Simulation summary

CuIn₂Se₃I (space group Cm) by r2SCAN+rVV10 => electron effective mass m* 0.15 m₀
Sb5O7I (space group P-62c) by r2SCAN+rVV10 => ΔHf -1.34 eV atom⁻¹
Hf₃Ni₂CuZn₃ (space group P-62m) by r2SCAN => optical absorption per unit volume of a small spherical particle in water between 400 and 700 nm 13 μm²/μm³, optical absorption per unit volume of a small spherical particle in water between 700 and 1350 nm 5.7 μm²/μm³
SrYCuTeS2 (space group Cmcm) by r2SCAN+rVV10 => average volume per atom 25.4 Å^3/atom
Hf₃Pd₄Bi₂Sb₂ (space group I-42m) by r2SCAN => energy separation between the two highest valence bands 0.00 eV
ScHfAg6 (space group Pmm2) by r2SCAN => Vzz(Sc) 0.99 ×10²¹ V/m², quadrupole asymmetry parameter for scandium 0.22, size of the Sc NMR quadrupolar coupling CQ 5.28 MHz, highest Sc NQR frequency 1.13 MHz, Vzz(Hf) 6.66 ×10²¹ V/m², quadrupole asymmetry parameter for hafnium 0.63
TaMo₃B₂C₂ (space group Amm2) by r2SCAN => ħω_p 3.98 eV, √⟨v_F²⟩ 5.05 ×10⁵ m/s, ρ0 × λ 16.6 ×10⁻¹⁶ Ω m², ωp,min 2.59 eV, largest principal value of ωp 4.55 eV, resistivity–mean free path product along the best axis 12.9 ×10⁻¹⁶ Ω m²
LaGaSe₂ (space group Pmc2₁) by r2SCAN+rVV10 => ratio of bulk modulus to shear modulus 1.64, longitudinal speed of sound 4.37 km/s, transverse sound velocity 2.53 km/s, Debye-averaged speed of sound 2.81 km/s, θ_Debye 288 K, minimum lattice thermal conductivity κ_min 0.62 W/(m·K)
BaPd2P3 (space group P21/c) by r2SCAN => electron occupation of the 5p subshell per barium atom 6.0, occupied Ba 5p band centre relative to the VBM -13.82 eV, electron occupation of the 4d subshell per palladium atom 9.1, occupied Pd 4d band centre relative to the VBM -3.63 eV, electron occupation of the 3p subshell per phosphorus atom 3.8, occupied P 3p band centre relative to the VBM -3.61 eV
PbTeS₃ (space group Pnma) by r2SCAN+rVV10 => average volume per atom 24.6 Å^3/atom
K2TlZn2F7 (space group I4/mmm) by r2SCAN => Vzz(K) -1.07 ×10²¹ V/m², quadrupole asymmetry parameter for potassium 0.00, size of the K NMR quadrupolar coupling CQ 1.56 MHz, highest K NQR frequency 0.779 MHz, Vzz(Tl) 1.22 ×10²¹ V/m², quadrupole asymmetry parameter for thallium 0.00
Bi₁₄MoO₂₄ (space group P1) by HSE06 => theoretical direct band gap 3.86 eV, theoretical band gap including spin-orbit coupling 3.47 eV, theoretical minimum vertical band gap in the presence of SOC 3.51 eV
CaAuGa (space group P-6m2) by r2SCAN => wavelength of the dip in reflectivity 530 nm, reflectance R(λ_dip) 49 %
Y₂Pd₃Zn (space group P6₃/mmc) by r2SCAN => size of the Zn NMR quadrupolar coupling CQ 11.5 MHz, highest Zn NQR frequency 3.46 MHz
BaFeRuP₂ (space group I-4m2) by r2SCAN => ρ × λ (worst axis) 118 ×10⁻¹⁶ Ω m²
RuIr₅B₄ (space group C2/m) by r2SCAN => elastic stiffness C11 514 GPa, elastic stiffness C12 196 GPa, elastic stiffness C13 254 GPa, elastic stiffness C22 556 GPa, elastic stiffness C23 181 GPa, elastic stiffness C33 495 GPa
Ag2MgSnSe4 (space group I-4), 119Sn Mössbauer spectrum by r2SCAN+rVV10 => Sn isomer shift δ (vs. CaSnO₃ or SnO₂) 1.65 mm/s, Sn quadrupole splitting 0.04 mm/s, Vzz(Sn) -0.46 ×10²¹ V/m², quadrupole asymmetry parameter for tin 0.00
YRh3O6 (space group Cmmm) by r2SCAN => DOS at the Fermi level 0.27 per eV per atom
IrSe₂ (space group Pnma) by r2SCAN => elastic stiffness C11 182 GPa, elastic stiffness C12 91.8 GPa, elastic stiffness C13 65.6 GPa, elastic stiffness C22 228 GPa, elastic stiffness C23 58.7 GPa, elastic stiffness C33 216 GPa
YZn₂In (space group Pmma) by r2SCAN (remark: elastically unstable) => elastic stiffness C44 34.7 GPa, elastic stiffness C55 -11.2 GPa, elastic stiffness C66 51.6 GPa
Ni₂CuAl (space group P4/mmm) by r2SCAN => imaginary part of the interband dielectric function at 3 eV 10, imaginary part of the interband dielectric function at 5 eV 7.3
PtTeS (space group P3m1) by r2SCAN+rVV10 => mean atoms-in-molecules (AIM) basin volume for Pt 18.9 Å^3, mean atoms-in-molecules (AIM) basin volume for Te 24.0 Å^3, mean atoms-in-molecules (AIM) basin volume for S 20.0 Å^3
Y₄UP₅ (space group Immm) by r2SCAN => DOS at the Fermi level 0.18 per eV per atom
Rb₅Ce₂Cl₁₂ (space group C2/m) by r2SCAN+U => mean atoms-in-molecules (AIM) basin volume for Rb 28.8 Å^3, mean atoms-in-molecules (AIM) basin volume for Ce 18.2 Å^3, mean atoms-in-molecules (AIM) basin volume for Cl 32.8 Å^3